Within r²SCAN, from the optical spectrum, SrZn2 intermetallic [#191] is found to have a Drude plasma energy ħω_p of 6.01 eV.
Within DFT-r2SCAN, KCu3Sb5 (potassium copper antimonide) [#191] is found to have a calculated density of 6.03 g/cm3, an energy relative to the most stable decomposition products of 151 meV per atom, an E_coh of 2.79 eV/atom and a N(EF) of 0.59 per eV per atom.
In experiments on MoSe2 (2H, P63/mmc), the static permittivity is 17.8 (in the basal plane, infrared reflectivity). MoSe2 (molybdenum diselenide) [#157] was studied in r²SCAN+rVV10, where its static dielectric constant equals 22.9.
Na2SnF6 (sodium hexafluorostannate) [#136] was studied in r²SCAN+rVV10, where its static dielectric constant equals 4.4.
CsGa3 intermetallic [#119] was studied in r²SCAN with independent particles and r²SCAN's gap, where absorption reaches 1 per μm (remark: by direct transitions alone, 0.24 eV above the indirect gap), where its photon energy at α = 1 × 10⁴ cm⁻¹ equals 0.55 eV.
Within the Bethe-Salpeter equation (on r²SCAN's bands), SnB4O7 [Pmn21] (gap: G0W0) is found to have a BSE-calculated electron–hole binding energy of the lowest-lying spin-singlet exciton of 0.492 eV, an energy separation from S1 to the first bright excitonic state of 0.000 meV, an energy difference ΔE between the first non-dark singlet state and the lowest singlet state of 0.000 meV, a total oscillator strength of the lowest bright exciton of 0.76 per nm³, an oscillator strength of the first bright exciton along its strongest polarization direction of 2.3 per nm³ and a singlet–triplet exchange splitting of the lowest exciton of 1267.3 meV.
Ca5Pd6Ge6 (calcium palladium germanide) [#229] was studied in a learned potential, quasi-harmonic to first order, on a structure that the potential relaxed and DFT didn't, where its αL (directional avg., 300 K, ML potential) equals 13.1 ×10⁻⁶ K⁻¹, its average linear CTE (300–1000 K, MLIP) equals 13.5 ×10⁻⁶ K⁻¹, its mean Grüneisen constant at 300 K using a machine-learned force field equals 1.57, its thermal pressure coefficient αK_T at 300 K (MLIP) equals 3.16 MPa/K, its MLIP-predicted coefficient of thermal expansion αa at 300 K equals 13.1 ×10⁻⁶ K⁻¹ and its coefficient of thermal expansion in the b direction at 300 K calculated with a machine learning interatomic potential equals 13.1 ×10⁻⁶ K⁻¹.
Within G0W0 from r²SCAN (with r²SCAN's spin-orbit coupling added), Li2PdH4 (lithium palladium hydride) [#64] is found to have a computed minimum direct band gap (G0W0+SOC) of 2.11 eV and a computed energy of the minimum direct gap above Eg in G₀W₀ with SO coupling of 0.27 eV.
Within DFT-r2SCAN, MgGa2Ge2O8 [#64] is found to have a net magnetic moment μ of 0.00 Bohr magnetons per atom.
BaPtHI [R3m] (element: Ba) was studied in DFT-r2SCAN, where its lowest r2SCAN phonon frequency among zone-center optical and cell-doubling modes equals 12 cm-1.
SrCa2Pt [Cmcm] was studied in r²SCAN, from the optical spectrum, where its Drude plasma energy ħω_p equals 2.50 eV.
RaGa2Te4 (radium gallium telluride) [#97] was studied in r²SCAN+rVV10, where its calculated density equals 5.73 g/cm3, its energy relative to the most stable decomposition products equals 6 meV per atom and its E_coh equals 3.44 eV/atom.